According to r2SCAN, InAgPtPd [I4/mmm] has a ΔE_f of -0.35 eV per atom.
At the PBEsol level, Ni2YGeAs [I4mm] shows a ΔE_f of -0.82 eV per atom.
At the SevenNet-l3i5 (machine-learned potential) level, Mg3Hf3NiPd5 [Cmm2] shows a ΔE_f of -0.66 eV per atom.
According to PET-OMat-S (machine-learned potential), HfSc4Mg3 [P4/mmm] has a ΔE_f of -0.02 eV per atom.